First-principles data

Calculations on BaSi4O9 in P-6c2, no. 188 with BLYP (remark: doubtful: it includes the strain energy of another functional's geometry) yield a ΔH_f of -2.87 eV atom⁻¹.
Calculations on the (10-10) surface of MgYPd4Sn2 in R-3m (6.7 Å film) with PBEsol yield a surface energy σ of 1.32 J/m2.